When MoRuCo (space group P6₃/mmc, no. 194) (+2.25% strain along the [11̄00] axis, no transverse cell relaxation) is calculated with DFT-LDA, the electronic DOS in a window of about ±0.2 eV centered on the Fermi energy is 0.709 states/eV per atom.
When C₁₂H₉NOS₂ (space group P2₁/c, no. 14) (2 GPa) is calculated with PBEsol+D3(BJ), the hole effective mass (harmonic mean over directions) is 1.468 m_e.
When Sc₃SnO₂ (space group P6₃/mmc, no. 194) is calculated with DFT (PBEsol), the K0 is 132 GPa.
We ran r2SCAN meta-GGA on Ta7In (space group Cmmm) (at 3 GPa) and found that its d_max from In to its first coordination shell is 3.381 Å and its dilatation ΔV/V is -1.582 %.
We ran rev-vdW-DF2 on Ge₂SiC (space group R3̄m, no. 166) (1 GPa) and found that its volume is 18.0 Å³/atom.
We ran MACE-MPA-0 (machine-learned potential) on CaCu₂O₃ (space group Pmmn, no. 59) ((001) biaxial strain, ε∥ = +1%, ε⊥ = 0) and found that its strain energy is 1.902 meV atom⁻¹ and its ⟨σ∥⟩ (tension positive) is 2.352 GPa.
We ran DFT-LDA on Ba₂Y₂O₅ (space group P4/mmm, no. 123) and found that its calculated direct band gap is 2.067 eV.
We ran DFT (PBEsol) on YCuCoGe₂ (space group I4̄m2, no. 119) and found that its calculated energy gap is 0.00 eV.
When Ti2Ag5 (space group I4/mmm) (-1.5% uniaxial strain along [100]) is calculated with DFT (PBEsol), the volume is 16.5 Å³/atom.
When Si₃Ge₇ (space group I4̄m2, no. 119) (+1.6% axial strain in the [100] direction) is calculated with Tersoff (force field), the volume is 22.0 Å³/atom.
When BaCF (space group C2/m, no. 12) (under +1.5% shear between [100] and [010]) is calculated with BLYP+D3, the calculated direct band gap is 3.715 eV.
When Ca₃SeTe₂ (space group P3̄m1, no. 164) is calculated with r2SCAN meta-GGA, the calculated direct band gap is 2.909 eV.